Simulation summary

formula  space group  method  remark  bulk elastic modulus [GPa]
trigonal ordered Ga0.5Al0.5P0.75Sb0.25  P3m1  SevenNet-0 (machine-learned potential)  -  69
LaPdSn  P63/mmc  HSE06  -  74
orthorhombic Zr2AuAg  Pmmm  HSE06  doubtful: it relaxed to a cell whose proportions differ from the given one's by over 8%  116
monoclinic Sr2SnS3  C2/c  PET-OMAD-S (machine-learned potential)  -  49